DFT results

r²SCAN+SOC gives WMoTeSe$_{3}$ (Pm) (remark: doubtful: it includes the strain energy of another functional's geometry) an enthalpy of mixing ΔH$_{mix}$ from the P$\bar{6}$m2 end members WMoSe$_{4}$ and WMoTe$_{4}$ of 13.20 meV atom⁻¹.
r²SCAN+SOC gives W$_{2}$Mo$_{2}$Te$_{7}$Se (Pm) (remark: doubtful: it includes the strain energy of another functional's geometry) an enthalpy of mixing ΔH$_{mix}$ from the P$\bar{6}$m2 end members WMoSe$_{4}$ and WMoTe$_{4}$ of 13.51 meV atom⁻¹.